DFT results

[HSE06] oxygen interstitial near the heterointerface of an amorphous HfO2 film on amorphous InGaZn4O7, 2.4 Å into the amorphous HfO2 from interface 1, bonded to 3 Hf + 1 O at charge +2, bonded to 4 Hf at charge -2 (remark: one site in one model; a metastable level; includes a wider rearrangement of the stack; the defect moves or rebonds away from this site; not converged with the cell's size; this method missed its lab check): E(-1/-2) − EV, with EV of amorphous InGaZn4O7 = 1.32 eV, EC − Et (-1/-2, a-InGaZn4O7) = 1.16 eV, E(-1/-2) − EV, with EV of amorphous HfO2 = 1.13 eV, EC − Et (-1/-2, a-HfO2) = 4.42 eV